hydrogenated amorphous silicon carbonitride (SiCN:H) with 39% H (modelled as Si36N22C28H54), reaction Si-CH3 + H2S → Si-SH + CH4 of one molecule with one Si-CH3 bond, at one 1.87 Å bond picked as typical, with the attacked Si bonded to 1 H and 3 C, and the leaving C to 3 H and 1 Si at angles of 105°, 113° and 114° to the bond, in the product by r2SCAN+rVV10 (remark: the glass is a bond-switching model) -> QTAIM charge of the attacked Si center 2.69 e, Bader charge on the S atom of the molecule -0.67 e
amorphous SiO$_{2}$ structure of typical density obtained via bond-switching moves, reaction Si-O + H2O → Si-OH + H-O of one molecule with one Si-O bond, reactant geometry with the molecule by one typical bond, r(Si–O) = 1.61 Å, θ(Si–O–Si) = 166°, CN(attacked Si) = 4 O, CN(leaving O) = 2 Si by r2SCAN+rVV10 (remark: the glass is a bond-switching model) -> QTAIM charge of the attacked Si center 3.28 e, AIM charge on the departing oxygen atom -1.64 e, Bader charge on the O atom of the molecule -1.23 e, Bader charge of the transferred hydrogen 0.63 e
organosilicate glass (SiCOH) with CH3/Si = 2/3 (Si$_{27}$C$_{18}$O$_{45}$H$_{54}$ model), reaction Si-O + H2 → Si-H + H-O of one molecule with one Si-O bond, at one 1.64 Å bond picked as typical, with the attacked Si bonded to 3 O and 1 C, and the leaving O to 2 Si at an angle of 134° to the bond, before the molecule comes by r2SCAN+rVV10 (remark: the glass is a bond-switching model) -> QTAIM charge of the attacked Si center 3.15 e, AIM charge on the departing oxygen atom -1.64 e